Simulation summary

[r²SCAN] Ag2IrF6 (P-31m, trigonal), Pb replacing Ag (Pb_Ag), 1-in-6 replacement: spin polarization P close to the Fermi level = -66.07 %, total spin moment per cell = 2 Bohr magnetons, largest local spin magnetic moment μ_spin = 0.384 Bohr magnetons